Calculated properties

r2SCAN+rVV10 predicts that ZrO₂:(Sr,Nb) in the polar Pca2₁ phase, on 6.25% and 12.5% of cation sites respectively (stress-free, one quasi-random Zr26Nb4Sr2O64 cell) has an effective coordination number of Nb of 6.2, a mean Nb bond length of 2.033 Å, an effective coordination number of Zr of 6.5, a mean Zr bond length of 2.142 Å, an effective coordination number of Sr of 6.9 and a mean Sr bond length of 2.399 Å.